Calculated properties

[a mean-field microkinetic model on RPBE//rev-vdW-DF2 (worse than guessing on published processes)] thermal ALD of Ir on Ir(111) from Ir(Me-amd)(CO)2, then Si2H6, doses: 10 Pa for 2 s then 100 Pa for 10 s, with 5 s purges, Me-amd: N,N'-dimethylacetamidinate (remark: this model missed its lab check; the model has no sink for the precursor's carbon, so any that stays limits growth; unlimited, CVD-like growth from an endless supply of gas, with solid Ir4Si5 favoured; not yet steady): net Ir growth per cycle (400 °C) = 0.16 atoms/nm²
[a mean-field microkinetic model on RPBE//rev-vdW-DF2 (worse than guessing on published processes)] AB-type thermal IrAl ALD on Al/Ir-terminated IrAl(110) with IrCl(CO)3 as pulse A and AlH3(N(CH3)3) as pulse B, doses: 10 Pa for 2 s then 100 Pa for 10 s, with 5 s purges (remark: this model missed its lab check; growth from the precursor alone may be false; the model has no sink for the precursor's carbon, so any that stays limits growth; saturation is unsure, as dense layers rebuild the surface; unlimited, CVD-like growth from an endless supply of gas, off the film's composition, with solid C favoured; the amount may depend on the film's assumed reach; the co-reactant alone keeps depositing its own metal): net Ir growth per cycle (200 °C) = 38 atoms/nm²